1. Ag2ZnSiO4 (space group Pc, No. 7): r²SCAN avg. NN distance (O) 1.638 Å
2. Li2N2S5O (space group C2): LDA avg. NN distance (O) 1.278 Å, avg. NN distance (S) 1.662 Å